Calculated properties

## trigonal InScYN3 (P3m1, No. 156)
DFT (PBE) results
lowest optical phonon at the zone centre (negative if imaginary): 98.23 cm⁻¹
mean electronic relative permittivity: 9.346

## VMoN2 (P-6m2), -1% biaxial strain in the (0001) plane
DFT (PBEsol) results
lowest optical phonon at the zone centre (negative if imaginary): 153.5 cm⁻¹

## antifluorite Rb2Te (Fm-3m, No. 225)
DFT (PBEsol) results
lowest optical phonon at the zone centre (negative if imaginary): 71.76 cm⁻¹
mean electronic relative permittivity: 3.517
long-wavelength refractive index (mean over directions): 1.875
birefringence (extraordinary less ordinary index): 0.000

## trigonal GaInAs2 (P3m1, No. 156), ε_biax = +1.5% in the (11-20) plane
PET-OMat-S+D3(BJ) (machine-learned potential) results
lowest optical phonon at the zone centre (negative if imaginary): 41.98 cm⁻¹